Calculated properties

Rb₂KUTe₄ (P2/m) by r2SCAN+rVV10 -> volume 40 Å³ per atom
Sr2La3Si7 (P-62m) by DFT-r2SCAN -> volume 25 Å³ per atom
Ti₃VGa₂N₂ (P3m1) by DFT-r2SCAN -> volume 13 Å³ per atom
K2SrThTe4 (P2/m) by r2SCAN+rVV10 -> volume 38 Å³ per atom